Computed values

| Crystal | Symmetry | Theory | Remark | Result |
|---|---|---|---|---|
| K3LaNd2Te6 | C2/m | r2SCAN+rVV10 shifted to the HSE06 gap | - | refractive index along c* at a wavelength of 589 nm 2.60; index of refraction for b-polarized light (589 nm) 2.91; refractive index along the a axis at 589 nm 2.91 |
| tetragonal ZnNi2Zr2 | P4/mbm | DFT (r2SCAN) | - | zirconium electric field gradient (Vzz) -4.79 ×10²¹ V/m²; Zr quadrupolar asymmetry parameter ηQ 0.19; modulus of the zirconium nuclear quadrupole coupling e²Qq/h 20.4 MHz; highest NQR transition frequency for Zr 6.07 MHz; nickel electric field gradient (Vzz) 5.70 ×10²¹ V/m²; Ni quadrupolar asymmetry parameter ηQ 0.04 |
| orthorhombic La4CBiSb | Cmcm | r2SCAN+rVV10 | metallic, and in good metals electrons carry most of the heat | B/G 2.50; longitudinal sound velocity vL 3.57 km s⁻¹; vt 1.82 km s⁻¹; average speed of sound 2.04 km s⁻¹; Debye temperature TD 194 K; minimum lattice contribution to the thermal conductivity 0.41 W/(m·K) |
| orthorhombic K3GdB2O6 | Pnnm | DFT (r2SCAN) | - | conduction-band effective mass along a 0.43 mₑ; me* along b 0.68 mₑ; conduction-band effective mass along c 0.68 mₑ |
| orthorhombic Cu4LaCa | Immm | DFT (r2SCAN) | - | C44 19.8 GPa; C55 18.7 GPa; C66 14.2 GPa |
| rhombohedral MnFe3Sn2P6O24 | R3 | r2SCAN+U | - | manganese electric field gradient (Vzz) 6.20 ×10²¹ V/m²; Mn quadrupolar asymmetry parameter ηQ 0.00; modulus of the manganese nuclear quadrupole coupling e²Qq/h 49.5 MHz; highest NQR transition frequency for Mn 14.9 MHz |
| tetragonal Ga2MnSrGe | P4/mmm | DFT (r2SCAN) | - | E_f -0.30 eV per atom |
| monoclinic Na3AsBr6 | P2_1/c | r2SCAN+rVV10 | - | VB1–VB2 splitting 0.00 eV |
| monoclinic C10H10Cl2Cr2N2O6 | P2_1/c | r2SCAN+rVV10 | - | number of 2p electrons per nitrogen atom in filled states 3.5; nitrogen 2p band centre (filled states only, valence band top at zero) -6.42 eV; number of 1s electrons per hydrogen atom in filled states 0.6; hydrogen 1s band centre (filled states only, valence band top at zero) -5.88 eV; number of 3d electrons per chromium atom in filled states 4.0; chromium 3d band centre (filled states only, valence band top at zero) -3.24 eV |
| triclinic BaMoB2O6 | P-1 | r2SCAN+U | - | mean atomic volume 12.7 Å3/atom |
| rhombohedral Pm3CeCs3S8 | R-3m | hybrid DFT (HSE06) | 4f levels left out | calculated band gap Eg 2.48 eV |
| triclinic NiV2O10Se2 | P-1 | r2SCAN+U | - | number of 3d electrons per nickel atom in filled states 8.1; nickel 3d band centre (filled states only, valence band top at zero) -2.49 eV; number of 3d electrons per vanadium atom in filled states 2.9; vanadium 3d band centre (filled states only, valence band top at zero) -3.58 eV; number of 4p electrons per selenium atom in filled states 2.0; selenium 4p band centre (filled states only, valence band top at zero) -5.01 eV |
| monoclinic ErHo2Li3Se6 | C2/m | DFT (r2SCAN) | - | electron effective mass m* 0.44 mₑ |
| orthorhombic Th2Se5 | Pbcn | r2SCAN shifted to the HSE06 gap | - | refractive index along the a axis at 589 nm 1.66; index of refraction for b-polarized light (589 nm) 3.38; refractive index along the c axis at 589 nm 1.65 |
| BiTcO4F | C2/m | DFT (r2SCAN) | - | mean atoms-in-molecules (AIM) basin volume for Bi 16.4 Å^3; mean atoms-in-molecules (AIM) basin volume for Tc 12.9 Å^3; mean atoms-in-molecules (AIM) basin volume for O 16.7 Å^3; mean atoms-in-molecules (AIM) basin volume for F 16.5 Å^3 |
| monoclinic Ru2Y3La2 | C2/m | DFT (r2SCAN) | - | lanthanum electric field gradient (Vzz) -7.84 ×10²¹ V/m²; La quadrupolar asymmetry parameter ηQ 0.38; modulus of the lanthanum nuclear quadrupole coupling e²Qq/h 39.1 MHz; highest NQR transition frequency for La 8.25 MHz; ruthenium electric field gradient (Vzz) -8.20 ×10²¹ V/m²; Ru quadrupolar asymmetry parameter ηQ 0.26 |
| monoclinic K2Rb3CsF6 | C2/m | DFT (r2SCAN) | - | r2SCAN gap without SOC 6.34 eV |
| orthorhombic IrNi2Co | Pmm2 | DFT (r2SCAN) | - | Co 3d contribution to N(EF) in states per eV per Co atom 1.08; Ni 3d contribution to N(EF) in states per eV per Ni atom 1.00; Ir 5d contribution to N(EF) in states per eV per Ir atom 0.85 |
| tetragonal Ni3Fe | P4/mmm | DFT (r2SCAN) | - | reflectivity (450 nm) 65 %; reflectivity (550 nm) 66 %; reflectivity (633 nm) 64 %; reflectivity (650 nm) 64 % |
| K14In4O13 | P21/c | DFT (r2SCAN) | - | calculated lowest direct bandgap 2.39 eV |
| tetragonal IrCo3La2As4 | P-4m2 | DFT (r2SCAN) | - | density of electronic states at εF 0.47 per eV per atom |
| Lu5Si3B | P63/mcm | DFT (r2SCAN) | - | real part of the dielectric function at 633 nm 2.4; imaginary part of the dielectric constant at a wavelength of 633 nm 17 |
| orthorhombic Ag3Sr4Li | Pmm2 | DFT (r2SCAN) | - | density of electronic states at εF 0.63 per eV per atom |
| LuCo6Ge6 | P6/mmm | DFT (r2SCAN) | - | volumetric mass density 9.39 g/cm³ |